Computed values

interstitial H in amorphous In-Ti oxide (In:Ti = 5:1), mean over samples, Fermi level at the conduction band minimum, against ½H2 by r2SCAN meta-GGA (remark: a learned potential made the glass; not checked against measurements; single trapped electrons weren't searched, and may be lower in hybrids) => E_f at the most stable site (q = +1) -1.19 eV, formation energy E_f at the most favorable site for charge -1, with the -1 state restricted to the hydride 0.84 eV
H interstitial in amorphous In-Ge-O (In:Ge = 5:1), 155-atom sample no. 5, Fermi level at the conduction band minimum, against ½H2 by r2SCAN meta-GGA (remark: a learned potential made the glass; not checked against measurements; the trap may ionise in a larger cell; includes a lasting rearrangement of the glass) => formation energy of the charge -1 defect at its most stable site as an OH group with two electrons trapped alongside 0.09 eV
H interstitial in amorphous In-Si-O (In:Si = 14:1), 152-atom sample no. 6, Fermi level at the conduction band minimum, against ½H2 by HSE06 hybrid DFT (remark: a learned potential made the glass; not checked against measurements; the trap may ionise in a larger cell; includes a lasting rearrangement of the glass) => formation energy of the charge -1 defect at its most stable site as an OH group with two electrons trapped alongside 0.41 eV